r2SCAN+rVV10 gives H2 adsorbed on bare α-quartz SiO2(0001), closed by siloxane bridges (coverage 0.70 per nm², intact) a shortest nonbonded distance from H of the adsorbed species to O of the substrate surface of 2.92 Å and a largest Δr(H–H) upon adsorption of 0.002 Å.